{"formula": "InSbSTe2", "sg": "Cm", "xc": "vdW-DF-C09", "formation energy [eV/atom]": -0.06}
{"formula": "InBAs2", "sg": "Cm", "xc": "revTPSS", "density of states within about 0.4 eV of the Fermi level [states/eV per atom]": 0.111}